* α-Al2O3, C dopant on an Al site adjacent to a N dopant on an O site, charge +1, spin 1/2, about C1 symmetry, nucleus: O with 3 Al at 1.80 to 1.93 Å, 2.49 Å from the atom with the most spin: r2SCAN on HSE06 geometries (remark: this charge is never the stable one) ¹⁷O quadrupolar coupling constant C_Q 1.77 MHz, net spin within the atom's Voronoi cell 0.239 electrons
* (101)-oriented alpha-cristobalite SiO2 with a silanol number of 4.9 OH/nm2 (all single silanols), reaction O-AlMe2* + NH2 → O-AlMe(CH2)* + NH3 (hydrogen abstraction by a radical; following O-H* + AlMe3 → O-AlMe2* + CH4; the grafted Al is bonded to one O and one OH of the surface), computational cell spanning 1.63 nm^2: r2SCAN+rVV10 (remark: not checked against measurements; depends by tenths of an eV on whether the radical is hydrogen-bonded; depends on whether the radical takes a hydrogen bond) intrinsic activation energy (adsorbed state to transition state) 0.19 eV, ΔE‡ relative to separated reactants -0.19 eV, reverse energy barrier from the product state before desorption 0.59 eV, overall activation energy (maximum energy increase from any state to any later state, including desorption) 0.35 eV
* TiO2:B (rutile, 2 B_Ti + 1 V_O in 8 f.u.), lowest-energy arrangement identified, zero stress, space group P1, ideal rutile cell setting with a ≤ b: PBEsol (remark: not checked against measurements; the rutile cell is probably only metastable) length of lattice vector a 4.599 Å, cell parameter along the b axis 4.675 Å, c-axis lattice constant 2.922 Å, cell volume divided by the number of formula units 31.41 Å3, maximum angular distortion of the unit cell from 90° 0.8 deg
* aqueous acid attack by H3O⁺ on cluster-modeled GeS2 (GeH2(OH)-SGeH3) with hydrolytic Ge-S bond rupture, microsolvated by 3 additional H2O, c(etchant) = 1 mol/L, direct path without an adduct: ωB97M-V/SMD//B3LYP-D4 (remark: this method missed its lab check; the change with temperature is unreliable; probably too high, as the hydronium must stay beside the bond) effective activation Gibbs energy at 80 °C (maximum rise above the lowest preceding minimum, reactants included) 115.3 kJ mol⁻¹, lg(k/s⁻¹) per bond from Eyring theory at 80 °C and c(etchant) = 1 mol/L -4.2, effective activation Gibbs energy at 160 °C (maximum rise above the lowest preceding minimum, reactants included) 130.6 kJ mol⁻¹, lg(k/s⁻¹) per bond from Eyring theory at 160 °C and c(etchant) = 1 mol/L -2.8
* monoclinic HfO2 (space group P21/c), Cd on Hf's site, net spin 0 μB at charge 0 and 1 μB at charge -1: r²SCAN (remark: one charge is never the lowest (negative U); from an extrapolated curve; such values missed their lab check) Franck–Condon relaxation energy in charge state 0 after a vertical transition from charge state -1 1.56 eV
* ZrO2, tetragonal, S.G. P42/nmc, 12.5% of cation sites occupied by Ti, 0% biaxial strain relative to the polar phase's (111) plane, lowest-energy orientation for this phase, one Zr28Ti4O64 SQS cell: r²SCAN (remark: not checked against measurements; the tetragonal cell is distorted, and is tetragonal only on average) direction-averaged optical permittivity 5.17
* bare C54 TiSi2(001) surface, MoO2Cl2 adsorbed on a full inhibitor layer of trimethoxy(propyl)silane (bound by Si(nPr)(OMe)3 → SiC5H13O2* + CH3O*; 1.3 per nm²), 1.57 nm² periodic slab model: rev-vdW-DF2//r2SCAN+rVV10 (remark: not checked against measurements; includes a rearrangement of the surface; the slab has a lower form) energy of molecular adsorption, with negative values meaning bound -4.36 eV
* bare tungsten(110), FC6H4NH2 adsorbed, A = 1.13 nm², P = 10 Pa: transition-state theory on r2SCAN+rVV10 log10 of the equilibrium site occupancy (fraction of sites) by the intact molecule at 250 °C, neglecting reactions 0.0
* gas-phase dissociative electron attachment e⁻ + Ge(OEt)2 → Ge(OEt) + OEt⁻: B2GP-PLYP-D3(BJ)//ωB97X-D3(BJ) (remark: not checked against measurements) thermodynamic threshold energy at 0 K 2.38 eV
* gas-phase reaction Mg(dmap)2 → Mg(dmap) + dmap, dmap: 1-dimethylamino-2-propoxo: PBE0-D3(BJ) (remark: not checked against measurements) reaction enthalpy for bond cleavage at 298 K 459.3 kJ mol⁻¹, entropy of reaction at 298 K and 1 bar 221 J/(mol K)
* e + MoF3 → F + MoF2+ + 2e (dissociative ionization, gas phase): B2GP-PLYP-D3(BJ)//ωB97X-D3(BJ) (remark: not checked against measurements) thermodynamic threshold energy at 0 K 14.18 eV
* gas-phase reaction Fe(chd)(CO)3 → Fe(chd)(CO)2 + CO, chd: 1,3-cyclohexadiene: PBE0-D3(BJ) Fe-C internuclear distance to the outgoing ligand in the undissociated reactant 1.771 Å, Σ(Wiberg-Mayer bond orders) to the leaving ligand 0.85, relaxed force constant of the dissociating bond 304 N/m, q_Bader(LG), reactant (LG = leaving group) -0.18 e, electronic dissociation energy to unrelaxed fragments 221 kJ mol⁻¹
* tetragonal PbTiO3(001) film (space group P4mm) between two short-circuited MoO2-terminated SrMoO3(001) electrodes, t_FE = 17 cation layers, PbO-terminated, cubic perovskite SrMoO3 strained to the FE lattice, sharp interfaces, single domain: r2SCAN+rVV10 (remark: not checked against measurements; carriers spilled into the film in r2SCAN+rVV10, so barriers and fields reflect a pinned band edge, not the interface) out-of-plane polarization ratio P_mid-film/P_bulk 77 %
* amorphous InZnO_x (In/Zn = 1/1), O atom (bonded to 2 In and 2 Zn; 2.87 Å from the defect) at an O vacancy (charge 0; the missing O was bonded to 3 In and 1 Zn; nearest metals Zn at 1.9 Å, In at 2.1 Å, In at 2.2 Å, In at 2.7 Å and Zn at 3.3 Å): LAK on r2SCAN geometries (remark: such values missed their lab check; a learned potential made the glass; the structure isn't a minimum in HSE06; it may ionize in a larger cell) ¹⁷O quadrupolar coupling constant C_Q 0.96 MHz
* tetragonal Ga16Co3Y4 (space group P4/mmm), relaxed using the r2SCAN functional: r2SCAN+SOC + Boltzmann transport with a constant mean free path (remark: the same calculation in r2SCAN missed its lab check; so anisotropic that a polycrystal's value can lie far from the mean) Hall carrier density at 295 K from the absolute value of the average Hall coefficient 0.550 ×10²² cm⁻³, 295 K Hall mobility per nm of MFP 2.83 cm²/(V s)
* cubic diamond (C), Nb substitutional, most stable configuration of each charge state: HSE06 change in defect formation energy at -1.5% volumetric strain under hydrostatic deformation, charge state 0 670 meV, change in defect formation energy at +1.5% volumetric strain under hydrostatic deformation, charge state 0 -655 meV, change in defect formation energy at -2% biaxial strain in the (001) plane, most favorable orientation, charge state 0 1350 meV, change in defect formation energy at +2% biaxial strain in the (001) plane, most favorable orientation, charge state 0 -1660 meV, change in defect formation energy at -1% strain under uniaxial stress along [110] for charge state 0, most favorable orientation 299 meV, change in defect formation energy at +1% strain under uniaxial stress along [110] for charge state 0, most favorable orientation -413 meV